First-principles data

crystal; case; functional; remark; ¹¹⁵In isotropic hyperfine constant [MHz]; b(¹¹⁵In) (A∥ = a + 2b) [MHz]
bixbyite indium oxide; N dopant on an O site next to H at an interstitial site, charge +1, spin 1/2, about C1 symmetry, nucleus: In with 4 O at 2.07 to 2.23 Å and 1 N at 2.15 Å, 2.15 Å from the atom with the most spin; HSE; "this charge is never the stable one; the isotropic part lacks core polarization"; -204; -3.74